First-principles data

Crystal	Space group	Case	Method	ion-clamped dielectric constant passed to AMSET
SrCuScTe$_3$	Cmcm	-	perturbation theory (r2SCAN)	9.9
AgZnGaSe$_3$	Cm	-	perturbation theory (r2SCAN)	7.5
Ca3SbN	Pm-3m	temperature: 600, bands: hse06, carriers: holes, doping: 19	perturbation theory (r2SCAN)	8.6
CaPb$_2$O$_3$	Pnma	-	perturbation theory (r2SCAN)	5.1
Ba$_3$BiBO$_3$	P6$_3$/mmc	temperature: 900, bands: hse06, carriers: holes, doping: 19	perturbation theory (r2SCAN)	5.3
Zn$_2$WO$_4$	C2/c	-	perturbation theory (r2SCAN+U)	6.3
PbBrCl	Pnma	-	perturbation theory (r2SCAN)	5.4
CdGeP$_2$ chalcopyrite	-	temperature: 600, bands: hse06, carriers: electrons, doping: 19	perturbation theory (r2SCAN)	10.8
orthorhombic GeS	-	-	perturbation theory (r2SCAN)	10.6
MgZn3Te4	I-42m	temperature: 300, bands: hse06, carriers: electrons, doping: 18	perturbation theory (r2SCAN)	7.0
Cu$_2$BeSiTe$_4$	I$\bar{4}$2m	-	perturbation theory (r2SCAN)	10.7
chalcopyrite MgGeAs$_2$	-	temperature: 900, bands: hse06, carriers: electrons, doping: 19	perturbation theory (r2SCAN)	10.0
Ba$_2$ZnSi$_2$O$_7$	C2/c	-	perturbation theory (r2SCAN)	3.0
Cu$_2$BeGeS$_4$	I$\bar{4}$	temperature: 600, bands: hse06, carriers: holes, doping: 19	perturbation theory (r2SCAN)	7.9
BiSc(BO$_3$)$_2$	R$\bar{3}$	-	perturbation theory (r2SCAN)	4.1
Rb$_2$Sn$_2$S$_3$	P2$_1$/c	temperature: 600, bands: hse06, carriers: holes, doping: 19	perturbation theory (r2SCAN)	4.9
Ag$_2$MgSiSe$_4$	I$\bar{4}$	-	perturbation theory (r2SCAN)	6.2
Be2TeSe	I-42d	-	perturbation theory (r2SCAN)	6.3
β-Ga$_2$O$_3$	C2/m	-	perturbation theory (r2SCAN)	3.8
Mg$_2$HgZn$_2$Se$_5$	Cmc2$_1$	temperature: 600, bands: hse06, carriers: holes, doping: 19	perturbation theory (r2SCAN)	5.9
wurtzite-derived Mg2SbN3	Cmc21	-	perturbation theory (r2SCAN)	5.0
Na$_3$TeF	Pm$\bar{3}$m	temperature: 900, bands: hse06, carriers: electrons, doping: 19	perturbation theory (r2SCAN)	3.7
SrSnS$_3$	Pnma	-	perturbation theory (r2SCAN)	7.2
Zn$_2$SnGeP$_4$	I$\bar{4}$	-	perturbation theory (r2SCAN)	10.5
CaZn$_2$Te$_3$	Cc	-	perturbation theory (r2SCAN)	6.4
diamond cubic Si	-	temperature: 600, bands: hse06, carriers: holes, doping: 19	perturbation theory (r2SCAN)	11.7
MgHgCd2Se4	I-42m	-	perturbation theory (r2SCAN)	6.5
InGeSe$_3$	P$\bar{3}$1m	-	perturbation theory (r2SCAN)	8.2
ScAlCO	R$\bar{3}$m	temperature: 900, bands: hse06, carriers: electrons, doping: 19	perturbation theory (r2SCAN)	7.8
In$_2$O(PO$_4$)	P$\bar{1}$	-	perturbation theory (r2SCAN)	3.9
MgZrO$_3$	R3c	-	perturbation theory (r2SCAN)	4.0
KGaSb$_4$	Pnma	-	perturbation theory (r2SCAN)	11.9